Calculated properties

Crystal  System  Theory  Remark  Initial-state In 1s core-level shift (CLS) from the mean In binding energy in the defect-free film [eV]  In 1s binding energy shift in the initial-state approximation, relative to the same atom without the defect [eV]
am-InGaZnO4  In atom (bonded to 6 O; 3.66 Å from the defect) at interstitial H (charge +1; as a hydroxyl; nearest metals Ga at 2.4 Å, In at 2.5 Å, In at 2.7 Å, In at 2.9 Å and In at 3.0 Å)  DFT (r2SCAN)  not checked against measurements; a learned potential made the glass; without the cell's charged background, about 0.2 eV higher per unit of positive charge; with the core hole its sign may differ  0.22  0.21